Calculated properties

Q: What does r2SCAN with half a core hole give for an O atom (of a hydroxyl; neighbours Zn at 1.91 Å (which has 3 O), Zn at 1.95 Å (4 O); H at 0.968 Å; 0.97 Å from the defect) at interstitial H (charge +1; as a hydroxyl; nearest metals Zn at 2.5 Å, Zn at 2.6 Å, Ga at 3.3 Å, Zn at 3.4 Å and In at 3.4 Å) in a-InGaZnO4 (low density, 5.24 g/cc) (remark: such values missed their lab check; a learned potential made the glass; includes a lasting rearrangement of the glass)?
A: The O K-edge absorption onset shift relative to the same atom without the defect is 2.60 eV and the O K-edge NEXAFS centroid shift referenced to the same atom without the defect is 1.65 eV.

Task: estimate the RPBE//rev-vdW-DF2 result for bond scission in CH2OH* to give CH2* and OH* on ZrSi2(021) with Si termination (axis convention c < a < b).
Answer: forward activation barrier from the adsorbed reactant 1.05 eV

Q: What does DFT-PBEsol give for Hf0.5Zr0.5O2 (polar orthorhombic, No. 29) doped with Mg and Nb on 6.25% and 12.5% of the cation sites respectively (fully relaxed, single Hf13Zr13Nb4Mg2O64 SQS) (remark: not checked against measurements)?
A: The isotropic aggregate bulk modulus, (K_V + K_R)/2 is 195 GPa and the VRH shear modulus is 100 GPa.

Task: estimate the PBEsol on r2SCAN geometries result for rhenium on the zirconium site in ZrB2 in #191 (rich limits from the elemental reference phases or the onset of spontaneous vacancy formation, neglecting secondary compound phases) (remark: not checked against measurements; may not be converged with the cell's size).
Answer: solution energy of Re under Zr-rich conditions, relative to bulk Re 3.91 eV and solution energy of Re under B-rich conditions, relative to bulk Re 0.67 eV

Task: estimate the transition-state theory on r2SCAN+rVV10 result for the reaction O-SiH3* + glycol → O-SiH2(OCH2CH2OH)* + H2 (co-reactant's ligand exchange; following O-H* + SiH3(NiPr2) → O-SiH3* + HNiPr2; the grafted Si is bonded to one O of the surface) on low-cristobalite SiO2(101) carrying 4.9 single (Q³) SiOH groups per 100 Å² (simulation box cross-sectional area: 1.63 nm2) (remark: this method missed its lab check on barriers; a higher saddle may lie on the way).
Answer: log10(k/s⁻¹) from the adsorbed state at 400 °C 2.3

Task: estimate the optB88-vdW on rev-vdW-DF2 geometries result for an ordered monolayer of the phosphonic acid C12H11O3P (R-PO(OH)2 → RPO3H* + H*, R = biphenyl-4-yl, H* on a surface anion) on uncovered (110) surface of SnO2 with the rutile structure (molecular coverage 2.33 nm⁻², 1 per periodic cell) (remark: this kind of calculation missed its lab check; sensitive to the slab's thickness; such changes were mostly too negative; protons moved, so the layer isn't quite the equation's product; may be far off, as the layer closes the slab's gap).
Answer: coating-induced work function change Δφ from the vacuum level shift under flat-band conditions -0.99 eV

Task: estimate the r2SCAN ΔSCF on HSE06 geometries result for an added O atom (bonded to 3 Ga at 1.90 to 1.92 Å; 1.2 Å into the GaN from the interface at the N face (000-1) of GaN) at an N dangling bond (backed by three Ga) with O in place of the N (charge 0; 1.2 Å into the GaN from the interface at the N face (000-1) of GaN) in a stack of Al2SiO5 film on the GaN(0001) substrate (remark: atoms' shifts narrowly missed their lab check; one small model of the interface; includes this model's interface dipole).
Answer: O 1s chemical shift from the average binding energy in the bulk-like region of the amorphous Al2SiO5 in the absence of the defect -0.49 eV

Q: What does r2SCAN on HSE06 geometries give for the indium-nitrogen pair (In_Zn–N_O) in wurtzite ZnO in #186 (charge +1, spin 1/2, about C1 symmetry, nucleus: O with 4 Zn at 1.97 to 1.99 Å, 3.14 Å from the atom with the most spin)?
A: The nuclear quadrupole coupling constant of ¹⁷O is 0.37 MHz and the ∫(ρ↑ − ρ↓) dV over the atom's Voronoi cell is 0.041 electrons.

Q: What does HSE06 on r2SCAN geometries give for interstitial Ni in amorphous Si2N2O (ground-state site in each structural model, averaged over models) (remark: not checked against measurements; a learned potential made the glass; the guest binds to a flaw of the glass in some cells)?
A: The transition level ε(2+/+) measured from the VBM is 0.99 eV and the transition level ε(+/0) measured from the VBM is 2.22 eV.

Task: estimate the r2SCAN+rVV10 on r2SCAN geometries result for cleavage along a (111) plane doped with Hf at Ir sites in Ir in #225 (3.91 Hf atoms/nm² (1 per 4 primitive surface cells), charge-neutral supercell, cleaved between atomic layers 2.22 Å apart) (remark: not checked against measurements).
Answer: relaxed W_sep (total for the two surfaces) 5.82 J/m^2

Q: What does r2SCAN+rVV10 give for the band of the wag of NH2 bonded to Ga (4 modes per cell) at the reacting site before the step N-H* + HfCl4 → N-HfCl3* + HCl on GaN(10-10) with all Ga on-top sites singly occupied by NH2 and all N on-top sites by H (computational cell 1.0 nm² in area)?
A: The intensity-weighted mean harmonic frequency is 698 cm^-1 and the harmonic freq. (deuterated, H → D) is 518 cm^-1.

Task: estimate the rev-vdW-DF2 result for an ordered monolayer of the amine C12H27N (R-NH2 → RNH2*, R = dodecyl) on bare m-ZrO2(001) surface (molecular coverage 2.48 nm⁻², 2 per periodic cell) (remark: this kind of calculation missed its lab check; includes a rearrangement of the surface).
Answer: coating thickness t (highest atom of the surface before coating to highest atom of the monolayer, H ignored) 8.5 angstrom

Task: estimate the r2SCAN+rVV10 result for the (111) surface of bixbyite Y2O3, initially bare, after O→S exchange of 9.3 per square nanometre (periodic surface cell, 1.94 nm² in area) (remark: a rebuilt layer, which a real surface needn't reach; from a provisional projection).
Answer: ⟨ICOHP⟩ of intact Y–O back bonds before modification (lifted surface Y bearing 3 added S) -4.30 eV and avg. intact Y-O back-bond ICOHP (after modification, lifted surface Y bonded to 3 added S) -5.20 eV

Q: What does LAK on r2SCAN geometries give for an O atom (bonded to 2 In and 2 Zn; 2.65 Å from the defect) at an O vacancy (charge +2; the missing O was bonded to 3 In and 1 Zn; nearest metals In at 2.0 Å, Zn at 2.3 Å, In at 2.4 Å, In at 2.7 Å and In at 3.5 Å) in a-InZnO (In:Zn = 1:3) (remark: such values missed their lab check; a learned potential made the glass; includes a lasting rearrangement of the glass; the sign means little, as η is near 1)?
A: The NQCC C_Q for ¹⁷O is -2.70 MHz.

Task: estimate the DFT-r2SCAN result for C on As's site next to C on As's site in cubic BAs in F-43m (charge 0, Cs symmetry, local vibrational mode: the 2nd highest of 12 found about its light atoms) (remark: the structure may be metastable in r2SCAN; a nearby empty level may soften the modes too much; further local modes may be missing).
Answer: change in harmonic wavenumber when both of the defect's carbon-12 atoms are replaced by carbon-13 -20.5 cm^-1 and Δω_harm (¹¹B → ¹⁰B, one B at 1.63 Å from the defect C atom) 10.8 cm^-1

Task: estimate the ωB97X-D3(BJ) result for the gas-phase formation of Mo(OOH)Cl3 and HCl from MoCl4 and H2O2 by protonolysis.
Answer: length of the newly formed Mo–O bond in the first product 1.88 angstrom, Mayer bond order of the new Mo-O bond in the first product 1.21, Hirshfeld atomic charge of molybdenum in product 1 0.64 e, r_H–Cl (new bond in product 2) 1.28 angstrom and Mayer bond index for the H-Cl bond formed in the second product 0.99

Task: estimate the RPBE//rev-vdW-DF2 result for an adlayer of CH on Al/Cu-terminated θ-CuAl2(101) (1.41 nm² cell) (remark: not checked against measurements; the surface itself rearranges).
Answer: integral formation energy per adsorbate at 4.3 nm⁻², CH4(g)/H2(g) references 2.01 eV and integral formation energy per adsorbate at 6.4 nm⁻², CH4(g)/H2(g) references 2.00 eV

Q: What does ωB97X-D3(BJ) give for gaseous CuOI?
A: The total dipole moment is 1.55 D.

Q: What does binary-encounter-Bethe (BEB) theory on G0W0 levels//ωB97X-D3(BJ) give for gaseous SiH3(Me-amd) (name: (N,N'-dimethylacetamidinato)silane) (remark: not checked against measurements)?
A: The electron energy at the ionization cross section maximum is 72 eV.

Task: estimate the ωB97M-V//ωB97X-D3(BJ) result for gaseous Cr(CO)4(OH2) (name: aquatetracarbonylchromium) (remark: not checked against measurements; far from the other functionals; the double hybrid and the other functionals disagree; a ground state's spin is unsure).
Answer: ionization energy (adiabatic) 6.49 eV

Task: estimate the transition-state theory on HSE06-D3(BJ)//r2SCAN+rVV10 result for the ligand transfer F* + TiCl4 → Cl* + TiFCl3, which hands Cl to a top Sn atom (originally bonded to 6 F; already with 2 Cl in place of as many F) on SnF4(001) surface (periodic surface cell, 1.65 nm² in area) (remark: r2SCAN+rVV10 missed its lab check on barriers; a higher saddle may lie on the way; a lower path may exist).
Answer: lg(r/s⁻¹) per free surface site at 150 °C, starting from the gas at a pressure of 1 Torr -7.0, lg(r/s⁻¹) per free surface site at 250 °C, starting from the gas at a pressure of 1 Torr -5.8, lg(r/s⁻¹) per free surface site at 350 °C, starting from the gas at a pressure of 1 Torr -4.9, log10(k/s⁻¹) from the adsorbed state at 150 °C 0.0, log10(k/s⁻¹) from the adsorbed state at 250 °C 2.1 and log10(k/s⁻¹) from the adsorbed state at 350 °C 3.6

Task: estimate the DD-RSH-CAM result for strontium on the molybdenum site in molybdenite (MoS2) in #194 (remark: a lower state may be missing; the carriers may be the host's own).
Answer: transition level ε(−/2−) measured down from the CBM 0.49 eV

Q: What does DFT-r2SCAN give for N replacing O, plus added H, near the interface of an amorphous Al2O3 layer on amorphous InGaZnO4 (z = 0.2 Å into amorphous InGaZnO4, with z = 0 at interface 1) (remark: one site in one model; includes a wider rearrangement of the stack; its depth differs with its charge; the passivant doesn't stay bonded at the defect; an unsure charge correction; not checked against measurements)?
A: The energy change on passivation, atoms exchanged with H2 molecules, Fermi level at midgap of amorphous InGaZnO4 (negative if exothermic) is -1.11 eV.

Q: What does r2SCAN on HSE06 geometries give for Tc on Al's site in alpha-Al2O3 in R-3c (charge +3, spin 1/2, about C1 symmetry, nucleus: O with 3 Al at 1.92 to 2.10 Å and 1 Tc at 1.97 Å, 1.97 Å from the atom with the most spin) (remark: in a test radical the isotropic part was over 25% off the all-electron value)?
A: The isotropic ¹⁷O HFCC is -8.49 MHz and the ¹⁷O dipolar hyperfine coupling T (A∥ = a_iso + 2T) is -8.45 MHz.